Computed values

[ωB97X-D3(BJ)] gaseous CrCl, name: chromium monochloride: zero-point vibrational energy = 0.024 eV, harmonic frequency ω_e = 387 cm⁻¹
[rev-vdW-DF2] Ti_Mo–H_ad defect pair in a free-standing trigonal-prismatic (2H) MoSe2 monolayer (remark: the same atoms are lower as another defect; not checked against measurements): formation energy when neutral (from hcp Ti, H2 gas and bcc Mo) = 0.19 eV
[rev-vdW-DF2] hydroxylated α-Al2O3(0001), with 15.3 bridging OH per nm², ordered monolayer of the aminosilane C16H21NSi (O-H* + R-SiMe2(NMe2) → O-SiMe2R* + HNMe2, R = biphenyl-4-yl), 2.04 molecules per nm², 2 per cell (remark: not checked against measurements): energy change per molecule on reaction of the gas with the uncoated surface (negative if energy is released) = -0.88 eV, monolayer formation energy per unit area from the uncoated surface and the gas (negative if favourable) = -1.8 eV/nm²
[transition-state theory on r2SCAN+rVV10] Mo(110) (clean surface), reaction Ru(EtCp)2 → C14H17Ru* + H* (by C-H scission; Ru(EtCp)2 = bis(ethylcyclopentadienyl)ruthenium) at a full inhibitor layer of acetylacetone (enol) (bound by Hacac → C5H7O2* + ½ H2; 3.3 per nm²), less one molecule per cell,, 1.54 nm² slab cell, gas phase at 10 Pa (remark: not checked against measurements; an unconfirmed saddle; with estimated vibrations): Arrhenius activation energy referenced to the adsorbed state at 250 °C = 1.29 eV, log10(A / s⁻¹) for the reaction from the adsorbed state at 250 °C = 12.9, log k (base 10, k in s⁻¹) for the surface reaction from the adsorbed state at 250 °C = 0.5, base-10 logarithm of the reverse rate coefficient in s⁻¹ at 250 °C = 0.2, log10 of the reactive sticking probability at 250 °C = -10.6
[PW6B95-D3(BJ)//ωB97X-D3(BJ)] oxidative addition reaction NiCl2 + H2O → NiH(OH)Cl2 in the gas phase (remark: the same calculation in ωB97M-V missed its lab check on transition metals' reaction enthalpies; spin-contaminated; a species has a lower, rearranged form): enthalpy change from reactants to products at 298 K = 271.3 kJ mol⁻¹
[r2SCAN-D4//ωB97X-D3(BJ)] dissociation of NbCl5 into NbCl4 and Cl in the gas phase (remark: not checked against measurements): bond dissociation energy D_0 = 3.12 eV
[PBE0-D3(BJ)//ωB97X-D3(BJ)] ionizing electron–PH(OH) collision in the gas phase that yields the PH cation, a neutral OH fragment and 2 free electrons (remark: not checked against measurements): thermochemical reaction threshold ΔE(0 K) = 13.99 eV
[rev-vdW-DF2//r2SCAN+rVV10] β-Ga2O3(010), hydroxylated, terminal OH 5.8 nm⁻², bridging OH 5.8 nm⁻², reaction O-H* + Hf(NMe2)4 → O-Hf(NMe2)3* + HNMe2 (first ligand exchange), 1.37 nm² supercell (remark: not checked against measurements): reaction energy for the lowest-energy site found, between separated reactants and separated products = -1.92 eV
[PBE0-D3(BJ)//ωB97X-D3(BJ)] SiCl3⁺ + I + 2e⁻ channel in electron ionization of gaseous SiCl3I (remark: not checked against measurements): thermochemical reaction threshold ΔE(0 K) = 11.00 eV
[r2SCAN with HSE06 band edges] Si2ON2 (Cmc21), La on Si's site, in the growth that favours it most, with chemical potentials relative to the elements of -4.06 eV for La and -1.6 eV for Si (remark: not converged with the cell's size; not checked against measurements): formation energy (charge 0, Fermi level at VBM) = 6.31 eV, formation energy (charge -1, Fermi level at VBM) = 8.37 eV, formation energy (charge -2, Fermi level at VBM) = 14.58 eV, energy of defect formation with the Fermi level at the gap centre = 5.06 eV
[r²SCAN] InP (F-43m, No. 216), tensile axis ∥ [221], all other σ_ij = 0: true stress at 1% tensile strain = 1.03 GPa, true stress at 2.5% tensile strain = 2.50 GPa, true stress at 5% tensile strain = 4.81 GPa, true stress at 7.5% tensile strain = 6.86 GPa, true stress at 10% tensile strain = 8.65 GPa, true stress at 12.5% tensile strain = 10.1 GPa
[r²SCAN] amorphous In-Ga-Zn oxide (In:Ga:Zn = 10:1:1), In atom (bonded to 5 O and 1 H; to 6 O without the defect; 2.21 Å from the defect) at an O vacancy holding one H (charge -1; as H on metal; the missing O was bonded to 4 In; nearest metals In at 2.2 Å, In at 2.2 Å, In at 2.2 Å, In at 2.3 Å and In at 3.6 Å) (remark: not checked against measurements; a learned potential made the glass; it may ionize in a larger cell; metals trap two of the electrons, and in HSE06 such forms are almost never as stable as charge +1; without the cell's charged background, about 0.2 eV higher per unit of positive charge; with the core hole its sign may differ): In 1s binding energy shift in the initial-state approximation, relative to the In mean in the pristine film = 0.14 eV, initial-state In 1s core-level binding energy shift relative to the same atom in the defect-free structure = 0.28 eV